DFT results

- ordered MgMo₀.₅W₀.₅Se₄ (C2, No. 5): r2SCAN+rVV10 mean distance from W to its 6 nearest neighbours 2.540 Å, mean distance from Mo to its 6 nearest neighbours 2.549 Å
- MgWSe₄ (magnesium tungsten selenide) (C2/c, No. 15): r2SCAN+rVV10 mean distance from W to its 6 nearest neighbours 2.541 Å